Simulation summary

Task: estimate the MS0 result for TaWMo$_2$P$_4$ (space group Fmm2).
Answer: atomic volume 14.6 Å3/atom